Computed values

Rb2RuBr6 (Fm-3m) by OFR2 -> electronic density of states near the Fermi level (within about 0.2 eV) 0.622 states/eV per atom, spin polarisation in the vicinity of the Fermi level -99.99 %, maximum local spin moment 1.392 μB
La₂Cd₄Zn₂GaSn (C222) by HSE03 -> electronic density of states near the Fermi level (within about 0.2 eV) 0.321 states/eV per atom
Ta₅Ru (Cmmm), +4.5% strain applied along the [100] axis by GGA-PBEsol -> electronic density of states near the Fermi level (within about 0.2 eV) 0.743 states/eV per atom, total energy per atom referenced to zero strain 21.81 meV atom⁻¹, tension-positive uniaxial stress 9.841 GPa
BaCuAs₂ (Cmcm), -1.5% biaxial strain parallel to (001) by TPSS -> electronic density of states near the Fermi level (within about 0.2 eV) 0.340 states/eV per atom